Simulation summary

Compound & Symmetry & System & Theory & Average outward relaxation of the first-neighbor shell around the defect [Å] & Largest displacement of a host atom [Å] \\
\hline
Mg$_2$AsH & P4/mmm, tetragonal & point defect V$_{As}$[0], supercell of 32 atoms & PBEsol & 0.018 & 0.104 \\
1T-platinum diselenide & - & point defect V$_{Se}$[0], biaxial ε$_∥$ = -2% on (0001), 27 atoms/cell & PBE+D3(BJ) & -0.005 & 0.086 \\
HfSiO4 & F-43m & neutral Si vacancy, 24-atom cell & PBEsol & -0.111 & 0.607 \\
ordered Cs$_{0.5}$Rb$_{0.5}$ & P4/mmm, tetragonal & point defect V$_{Cs}$[0], supercell of 32 atoms & PBE & -0.105 & 0.289 \\